First-principles data

With r²SCAN+rVV10, we obtain for one HCl molecule on free-standing monolayer h-BN with a 16-atom hole (four rings, fused as in pyrene) whose 10 rim atoms each carry one H (the relaxed defect's two sides differ, and one is called the upper, in its physisorption well on the upper side) a height of its centre of mass above the sheet's mid-plane of 0.65 Å, a lateral center-of-mass offset from the defect center of 0.69 Å, an angle between the line from the molecule's Cl to its H and the normal that points away from the sheet of 118 degrees, a Bader charge of the molecule of 0.01 e, a minimum distance between any H atom of the molecule and any H atom of the sheet of 2.56 Å and a shortest Cl(molecule)–H(sheet) distance of 2.96 Å.